Calculated properties

When ReB2 (space group R-3m) is calculated with PET-OMAD-S (machine-learned potential) (remark: without LO-TO splitting), the highest phonon wavenumber at q = 0 (without LO–TO splitting) is 931 cm⁻¹.
We ran DFT (PBEsol) on TaNi2Si2 (tantalum nickel silicide) (space group I4/mmm) (in the unit cell of HfNi2Si2) and found that its e-ph resistivity at 300 K (I ∥ ab) is 30.79 μΩ-cm, its phonon-limited resistivity along the c axis at 300 K is 22.76 μΩ-cm, its electron-phonon coupling constant λ is 0.307 and its electronic mean free path ℓ at 300 K is 5.845 nm.
When the Ag-Cu-Au-Sn compound Ag3CuAu2Sn2 (space group Amm2) (in the unit cell of Ag3CuNi2Sn2) is calculated with rev-vdW-DF2, the D(E) averaged from about 0.2 eV below to about 0.2 eV above EF is 0.245 states/eV per atom.
When ordered Ga0.5Al0.5N (space group P3m1) (+1.2% (10-10) biaxial strain) is calculated with WC, the computed electronic band gap is 2.70 eV.
We ran r2SCAN meta-GGA on PdPbF6 (space group R-3) (-1% biaxial strain in the (0001) plane) and found that its total (electronic + ionic) dielectric constant is 10.3.
When HgPbS2 (mercury lead sulfide) (space group P-4m2) is calculated with DFT-LDA, the atomic volume is 28.8 Å^3/atom.
We ran DFT (PBEsol) on Ti2VMoN2 (titanium vanadium molybdenum nitride) (space group Imm2) and found that its wavenumber of the lowest-lying optical phonon at the Brillouin zone centre (negative if imaginary) is 157.3 cm⁻¹.
When 9R-ZnS (space group R3m) is calculated with r2SCAN meta-GGA, the volumetric mass density is 4.132 g/cm³, the mean distance to the closest neighbouring atom is 2.333 Å, the unit-cell parameter a is 3.808 Å, the c is 28.07 Å and the mean distance between the zinc site and the 4 closest atoms is 2.334 Å. Measurements on ZnS (R3m) find a density of 4.13 g/cm³ (matraite (3R), calculated from cell for pure ZnS, X-ray) and a = 3.82, c = 28.08 Å (9R, hexagonal axes).
When SiN2 (space group Pa-3) (-1% uniaxial strain along [111]) is calculated with GFN1-xTB (tight binding), the atomic volume is 7.6 Å^3/atom.
When Mg4Cd2TeSe5 (space group P1) (+2% uniaxial strain along [001]) is calculated with DFT (PBEsol) (remark: without LO-TO splitting), the highest phonon wavenumber at q = 0 (without LO–TO splitting) is 289 cm⁻¹.
We ran mBEEF on ordered Ba0.5Ca0.5SnTe2 (space group P2/m) and found that its electron effective mass m* is 0.24 m0.
When the Ta-Hg compound Ta8Hg (space group I4/mmm) is calculated with HSE06 hybrid DFT, the computed electronic band gap is 0.00 eV.
We ran r2SCAN+rVV10 on AlGaTe3 (aluminum gallium telluride) (space group P21/m) (remark: doubtful) and found that its hole conductivity effective mass (directional harmonic mean) is 0.451 m0.
We ran HSE06+D3 on AgNCO (space group Cmcm) (-1% (100) biaxial strain) (remark: doubtful: it relaxed to a cell whose proportions differ from the given one's by over 8%) and found that its atomic volume is 16.0 Å^3/atom.
We ran r2SCAN meta-GGA on ordered Si0.5Ge0.5 (space group Cm) and found that its computed electronic band gap is 0.69 eV. Measurements on Si0.5Ge0.5 (alloy, amorphous) find an optical gap of 1.45 eV (film, hydrogenated a-Si,Ge:H, about 50 at.% Ge, glow discharge, Tauc plot).
We ran HSE06 hybrid DFT on MnCo2Ge (manganese cobalt germanide) (space group Fm-3m) (under an applied pressure of 10 GPa) (remark: without LO-TO splitting) and found that its highest phonon wavenumber at q = 0 (without LO–TO splitting) is 305 cm⁻¹.